{"formula": "RuFe₃Si₄", "sg": "R3", "case": "+1% biaxial strain in the (0001) plane", "xc": "PET-OMat-S (machine-learned potential)", "ΔE vs. the undeformed cell [meV/atom]": 2.975, "average in-plane normal stress (+ tensile, − compressive) [GPa]": 4.035}
{"formula": "Cd₂Zn₂S₃Se", "sg": "P3m1", "case": "+0.5% uniaxial strain along [0001]", "xc": "PBE+D4", "ΔE vs. the undeformed cell [meV/atom]": 0.136, "stress along the uniaxial loading direction (positive for tension) [GPa]": 0.438}
{"formula": "Mo₄FeCoB₄", "sg": "P4/m", "case": "-2% biaxial strain in the (110) plane", "xc": "MACE-MPA-0 (machine-learned potential)", "ΔE vs. the undeformed cell [meV/atom]": 15.81, "average in-plane normal stress (+ tensile, − compressive) [GPa]": -12.73}
{"formula": "ordered Ge₀.₁₂₅Si₀.₈₇₅", "sg": "P-43m", "case": "-2.25% biaxial strain in the (001) plane", "xc": "PET-OMat-S (machine-learned potential)", "ΔE vs. the undeformed cell [meV/atom]": 10.68, "average in-plane normal stress (+ tensile, − compressive) [GPa]": -3.776}
{"formula": "InAlNSb", "sg": "P3m1", "case": "+2% uniaxial strain along [0001]", "xc": "r2SCAN+SOC", "remark": "doubtful", "ΔE vs. the undeformed cell [meV/atom]": 3.727}
{"formula": "beta-elemental tin", "sg": "I4₁/amd", "case": "-1.6% uniaxial strain along [110]", "xc": "PET-OMAD-S (machine-learned potential)", "ΔE vs. the undeformed cell [meV/atom]": 1.210, "stress along the uniaxial loading direction (positive for tension) [GPa]": -0.925}
{"formula": "B2 caesium chloride", "case": "-0.75% biaxial strain in the (110) plane", "xc": "PET-OMAD-S+D3(BJ) (machine-learned potential)", "ΔE vs. the undeformed cell [meV/atom]": 0.511, "average in-plane normal stress (+ tensile, − compressive) [GPa]": -0.354}
{"formula": "indium monoantimonide-I", "case": "+1% biaxial strain in the (001) plane", "xc": "GGA-PBE", "ΔE vs. the undeformed cell [meV/atom]": 1.123, "average in-plane normal stress (+ tensile, − compressive) [GPa]": 0.503}
{"formula": "PdNiGe", "sg": "P4/nmm", "case": "-1.5% biaxial strain in the (001) plane", "xc": "MACE-MPA-0 (machine-learned potential)", "ΔE vs. the undeformed cell [meV/atom]": 4.054, "average in-plane normal stress (+ tensile, − compressive) [GPa]": -3.138}
{"formula": "WSSe", "case": "free-standing 2D crystal, -0.8% biaxial strain in its plane", "xc": "GFN1-xTB (tight binding)", "ΔE vs. the undeformed cell [meV/atom]": 1.608, "mean in-plane stress (σ_xx + σ_yy)/2 (negative in compression) [N/m]": -1.079}
{"formula": "Li₅VP₂O₉", "sg": "I4/mcm", "case": "+0.5% biaxial strain in the (100) plane", "xc": "MACE-MPA-0 (machine-learned potential)", "ΔE vs. the undeformed cell [meV/atom]": 0.239, "average in-plane normal stress (+ tensile, − compressive) [GPa]": 0.743}
{"formula": "HfZr₂TiO₈", "sg": "I-4", "case": "+2% uniaxial strain along [110]", "xc": "GGA-PBEsol", "ΔE vs. the undeformed cell [meV/atom]": -0.199, "stress along the uniaxial loading direction (positive for tension) [GPa]": 0.166}
{"formula": "WMoS₂Se₂", "sg": "P-6m2", "case": "-0.5% biaxial strain in the (0001) plane", "xc": "PET-OMAD-S+D3(BJ) (machine-learned potential)", "ΔE vs. the undeformed cell [meV/atom]": 0.755, "average in-plane normal stress (+ tensile, − compressive) [GPa]": -1.399}
{"formula": "fluorite-type CoSi2", "sg": "Fm-3m", "case": "-3% biaxial strain in the (001) plane", "xc": "PET-OMat-S (machine-learned potential)", "ΔE vs. the undeformed cell [meV/atom]": 17.35, "average in-plane normal stress (+ tensile, − compressive) [GPa]": -5.614}
{"formula": "SnGe₂Si₃N₈", "sg": "Pm", "case": "+1% uniaxial strain along [001]", "xc": "GGA-PBE", "ΔE vs. the undeformed cell [meV/atom]": 0.838, "stress along the uniaxial loading direction (positive for tension) [GPa]": 2.235}
{"formula": "indium sesquioxide", "sg": "C2/m", "case": "+2% biaxial strain in the (100) plane", "xc": "GGA-PBEsol", "ΔE vs. the undeformed cell [meV/atom]": 7.283, "average in-plane normal stress (+ tensile, − compressive) [GPa]": 4.473}
{"formula": "La₂YLuO₆", "sg": "P3m1", "case": "+1.5% uniaxial strain along [11-20], other dimensions held", "xc": "GGA-PBE", "ΔE vs. the undeformed cell [meV/atom]": 1.855, "stress along the uniaxial loading direction (positive for tension) [GPa]": 2.929}
{"formula": "In₆Se₅S", "case": "free-standing 2D crystal, -1% biaxial strain in its plane", "xc": "r²SCAN", "ΔE vs. the undeformed cell [meV/atom]": 1.741, "mean in-plane stress (σ_xx + σ_yy)/2 (negative in compression) [N/m]": -0.793}
{"formula": "Cd₃SeTe₂", "sg": "Cm", "case": "+0.5% uniaxial strain along [001]", "xc": "GGA-PBEsol", "ΔE vs. the undeformed cell [meV/atom]": 0.040, "stress along the uniaxial loading direction (positive for tension) [GPa]": 0.119}
{"formula": "Ti₃VO₆", "sg": "R3", "case": "+0.75% uniaxial strain along [11-20]", "xc": "MACE-MPA-0 (machine-learned potential)", "ΔE vs. the undeformed cell [meV/atom]": 0.262, "stress along the uniaxial loading direction (positive for tension) [GPa]": 1.062}
{"formula": "Ba2RuMnBi4", "sg": "I-4m2", "case": "+1.5% biaxial strain in the (001) plane, other dimensions held", "xc": "MACE-MPA-0 (machine-learned potential)", "ΔE vs. the undeformed cell [meV/atom]": 3.571, "average in-plane normal stress (+ tensile, − compressive) [GPa]": 1.150}
{"formula": "dinickel germanide", "sg": "Pnma", "case": "+6.75% shear strain between [010] and [001]", "xc": "GGA-PBE", "ΔE vs. the undeformed cell [meV/atom]": 5.802, "τ [GPa]": 2.422}
{"formula": "Ta₂NbMo₂C₅", "sg": "I4/mmm", "case": "-2% biaxial strain in the (001) plane", "xc": "PET-OMat-S (machine-learned potential)", "ΔE vs. the undeformed cell [meV/atom]": 20.93, "average in-plane normal stress (+ tensile, − compressive) [GPa]": -16.23}
{"formula": "Hf₃Nb₅N₈", "sg": "Fmm2", "case": "+3% biaxial strain in the (001) plane", "xc": "MACE-MPA-0 (machine-learned potential)", "ΔE vs. the undeformed cell [meV/atom]": 34.56, "average in-plane normal stress (+ tensile, − compressive) [GPa]": 15.88}
{"formula": "VHfCN", "sg": "R3m", "case": "-1% biaxial strain in the (0001) plane", "xc": "SevenNet-l3i5 (machine-learned potential)", "ΔE vs. the undeformed cell [meV/atom]": 3.769, "average in-plane normal stress (+ tensile, − compressive) [GPa]": -5.825}
{"formula": "FePtNi₃", "sg": "I4mm", "case": "-2% biaxial strain in the (001) plane", "xc": "EAM (force field)", "ΔE vs. the undeformed cell [meV/atom]": 1.434, "average in-plane normal stress (+ tensile, − compressive) [GPa]": -1.215}
{"formula": "α-cristobalite SiO2", "sg": "P41212", "case": "+1.5% shear strain between [110] and [001]", "xc": "non-SCC DFTB (tight binding)", "ΔE vs. the undeformed cell [meV/atom]": 0.673, "τ [GPa]": 1.069}
{"formula": "CoNiSi₄", "sg": "R-3m", "case": "+1.5% uniaxial strain along [0001]", "xc": "PET-OMat-S (machine-learned potential)", "ΔE vs. the undeformed cell [meV/atom]": 1.418, "stress along the uniaxial loading direction (positive for tension) [GPa]": 2.262}
{"formula": "ordered Ge₀.₇₅Si₀.₂₅O₂", "sg": "P2", "case": "+1% biaxial strain in the (001) plane, other dimensions held", "xc": "r²SCAN", "ΔE vs. the undeformed cell [meV/atom]": 3.038, "average in-plane normal stress (+ tensile, − compressive) [GPa]": 6.055}
{"formula": "Nb₂CN", "sg": "Imma", "case": "+1% uniaxial strain along [100]", "xc": "GGA-PBE", "ΔE vs. the undeformed cell [meV/atom]": 1.460, "stress along the uniaxial loading direction (positive for tension) [GPa]": 4.052}
{"formula": "B4 zinc monoxide", "case": "-1.5% uniaxial strain along [11-20]", "xc": "Tersoff (force field)", "ΔE vs. the undeformed cell [meV/atom]": 1.457, "stress along the uniaxial loading direction (positive for tension) [GPa]": -2.839}
{"formula": "MgAg", "sg": "R-3m", "case": "-4.5% biaxial strain in the (0001) plane", "xc": "EAM (force field)", "remark": "doubtful: it relaxed to a cell whose proportions differ from the given one's by over 8%", "ΔE vs. the undeformed cell [meV/atom]": 40.42, "average in-plane normal stress (+ tensile, − compressive) [GPa]": -8.546}